First-principles data

silicon (100) surface in the 2×1 reconstruction with one fluorine atom at each end of every dimer, etch step F2(g) → F (on a further Si) + F (on the site's neighbour Ge and the site's own Si), with the surface's Ge-Si (the named bond) parted (the first reaction of F2 near the Si-Ge back bond of (*Ge)(*Si)(*SiF)SiF; Ge in place of one of the site's Si neighbours), cell area 1.18 nm² | r2SCAN+rVV10 | outward supercell dipole with surface-bound products minus that of the starting surface -0.06 e Å